Calculated properties

Cu2SiSe3 (space group Cc) was studied in r2SCAN+rVV10, where its magnetic moment per atom equals 0.0 μ_B/atom.

orthorhombic CaW3O9 (space group Cmcm) was studied in r²SCAN, where its magnetic moment per atom equals 0.0 μ_B/atom.

Within r2SCAN+rVV10, Ga3AlSe4 (space group P63mc) is found to have a magnetic moment per atom of 0.0 μ_B/atom.

The (001) surface plane of monoclinic Y2O2(O2) (space group C2/m) was studied in r²SCAN, where its surface energy σ equals 1.1 J m-2.